[binary-encounter-Bethe (BEB) theory on G0W0 levels//ωB97X-D3(BJ)] gaseous SnCl3(OH), name: trichloro(hydroxo)tin (remark: not checked against measurements): total EI cross section (200 eV) = 11.2 Å², total EI cross section (500 eV) = 6.49 Å², total EI cross section (1000 eV) = 3.91 Å²